DFT results

B2 FeRh / MACE-MPA-0 (machine-learned potential) / bulk modulus 198 GPa
FeMoPBi [P3m1, no. 156], applied [0001]–[1-100] shear of +3.38% / SCAN / density of states at the Fermi level 0.673 states/eV per atom / mean Fermi velocity 2.977 10⁵ m/s / spin polarisation near the Fermi level -52.59 % / largest spin moment on one atom 1.886 μB